{"formula": "orthorhombic Ti3NbO8", "sg": "#65", "xc": "DFT (LDA)", "net magnetization [μB per atom]": 0.05}
{"formula": "tetragonal LiReO4", "sg": "#110", "xc": "DFT-PBEsol", "formation enthalpy [eV atom⁻¹]": -1.89, "observed": "LiReO4 (phase not stated): formation enthalpy -1060.4 kJ/mol (298.15 K)"}
{"formula": "ScHfSb", "sg": "P4/nmm", "xc": "DFT-r2SCAN", "c33 [GPa]": 175.9, "c44 [GPa]": 38.13, "ν_VRH": 0.314, "longitudinal wave speed cL in a polycrystal [km/s]": 4.197, "transverse sound velocity vt of the polycrystalline aggregate [km/s]": 2.187, "Debye temperature (elastic) [K]": 256.7}
{"formula": "orthorhombic Sr2LuInTe4", "sg": "#65", "case": "ordered, space group P2/m, 62% unlike pairs", "xc": "DFT-r2SCAN", "crystallographic density Dx [g/cm^3]": 5.663, "mean nearest-neighbor separation [Å]": 3.196}
{"formula": "K2NaUCl6", "sg": "Fm-3m", "xc": "DFT-r2SCAN", "remark": "doubtful: it includes the strain energy of another functional's geometry", "formation enthalpy [eV atom⁻¹]": -2.17}
{"formula": "orthorhombic Cr4Fe2AlGa", "sg": "#59", "case": "(010) plane strained biaxially by -3%", "xc": "DFT-PBEsol", "atomic volume [Å³ per atom]": 10.8}
{"formula": "trigonal BaIrRhO6", "sg": "#149", "xc": "MACE-MPA-0 (machine-learned potential)", "lowest q = 0 optical phonon frequency ν_opt (minus sign if imaginary) [cm-1]": 78.63}
{"formula": "tetragonal PtNi2Si6", "sg": "#139", "xc": "MACE-MPA-0 (machine-learned potential)", "bulk modulus [GPa]": 149}
{"formula": "orthorhombic CsAuHgS2", "sg": "#67", "xc": "MGGAC", "direction-averaged hole mass mh (harmonic mean) [mₑ]": 0.764}
{"formula": "HfPtS4", "sg": "P2/m", "xc": "r2SCAN+rVV10", "CBM effective mass [mₑ]": 0.44}
{"formula": "tetragonal BaAl2SnO6", "sg": "#123", "xc": "DFT-PBEsol", "atomic volume [Å³ per atom]": 10.7}
{"formula": "trigonal Mg2Be4Se3Te3", "sg": "#156", "xc": "SG4", "Debye temperature (elastic) [K]": 280.6}